Simulation summary

According to LDA, Mg₂AgPtSb₂ (space group P4̄m2) has a DOS within ~0.4 eV of E_F of 0.240 states/eV per atom and a mixing energy relative to MgPtSb and MgAgSb in the F4̄3m structure of -12.39 meV per atom.
At the optB88-vdW level, ZrTa₅C₆ (space group P3̄m1) shows a DOS within ~0.4 eV of E_F of 0.302 states/eV per atom.
According to PBEsol, TiVMoCo (space group Imm2) has a DOS within ~0.4 eV of E_F of 0.800 states/eV per atom.
According to r2SCAN, post-perovskite calcium ruthenium trioxide (remark: doubtful: a missing or small moment may come from starting with too little spin, or none) has a DOS within ~0.4 eV of E_F of 0.641 states/eV per atom.